DFT results

crystal & space group & functional & result \\
\hline
Pt₃CuSi₅ & C2/c & r²SCAN & DOS at the Fermi level (SOC included) 0.26 per eV per atom; cohesive energy with SOC 5.18 eV/atom \\
Pu₂Pt₃Si₅ & Ibam & r²SCAN & DOS at the Fermi level (SOC included) 0.45 per eV per atom \\
LaNiSn₃ & I4mm & r²SCAN & DOS at the Fermi level (SOC included) 0.27 per eV per atom \\
MnRhAu₂ & P4/mmm & r²SCAN & DOS at the Fermi level (SOC included) 0.55 per eV per atom \\
Eu5Re2O12 & C2/m & r²SCAN & DOS at the Fermi level (SOC included) 0.71 per eV per atom \\
Pd7Ge2Te & I4/mmm & r²SCAN & DOS at the Fermi level (SOC included) 0.34 per eV per atom \\
HfInBi₂ & R-3m & r2SCAN+rVV10 & DOS at the Fermi level (SOC included) 0.35 per eV per atom \\
Pt₂Cu₃Ga & C2/c & r²SCAN & DOS at the Fermi level (SOC included) 0.28 per eV per atom \\
TiTa₂P & Cmcm & r²SCAN & DOS at the Fermi level (SOC included) 0.49 per eV per atom; cohesive energy with SOC 6.50 eV/atom \\
Ta₃Mn₂ & P4/mmm & r²SCAN & DOS at the Fermi level (SOC included) 0.33 per eV per atom; cohesive energy with SOC 5.90 eV/atom \\
ScZnSn & P6₃/mmc & r²SCAN & DOS at the Fermi level (SOC included) 0.19 per eV per atom \\
Ni₂InTe & Pbcm & r²SCAN & DOS at the Fermi level (SOC included) 0.60 per eV per atom \\